Calculated properties

compound; symmetry; case; theory; E_f [eV atom⁻¹]
MoBiTlO₅; P1̄; -; r2SCAN; -1.7
Al₈Y₃Tb; R3m; -; r2SCAN; -0.6
Ca₂Li₁₀Te₃Se₄; P3̄m1; -; r²SCAN+rVV10; -1.5
ZnTiV2N2; P63/mmc; -; r2SCAN; -1.2
bismuthyl nitrate (BiO(NO₃)); P2₁/c; -; optB86b-vdW; -0.8
chalcopyrite AgAlSe2; I-42d; -; r²SCAN+rVV10; -0.7
BaLa7Zr6N14; R-3; -; r2SCAN; -1.6
Ta₁₆PtZn₇O₄₈; C2/m; spin polarisation off; r²SCANh; -2.7